First-principles data

Q: What does r²SCAN-L give for Cs2PtF4Cl2 (#139)?
A: The calculated Eg^dir is 2.004 eV.

Task: estimate the evGW@r²SCAN result for barium hafnium oxide (Ba2HfO4) (#139).
Answer: calculated Eg^dir 5.400 eV

Q: What does RS-DDH give for cesium lithium cadmium selenide (CsLiCdSe2) (#119) (using the CsLiCdS2 cell parameters)?
A: The calculated Eg^dir is 3.117 eV.

Q: What does HSE give for KNaAg2C4N4 (#10) (at 4 GPa)?
A: The calculated Eg^dir is 4.071 eV.

Task: estimate the B3PW91 result for Tl2CdZnF6 (P4/mmm) (at 2 GPa).
Answer: calculated Eg^dir 5.542 eV

Q: What does TPSS give for NaBHfO4 (#82)?
A: The calculated Eg^dir is 4.659 eV.

Q: What does GW (G0W0 from HSE06) give for Na2Mg2PSb (P4mm)?
A: The calculated Eg^dir is 1.981 eV.

Task: estimate the r²SCAN+rVV10 result for ordered Ga0.8Al0.2As (#160) (using the Ga4AlP5 cell parameters).
Answer: calculated Eg^dir 1.860 eV
As measured, Ga0.8Al0.2As (alloy, F-43m) has a band gap of 1.76 eV (film, low temperature, -400 mV bias, photocurrent onset).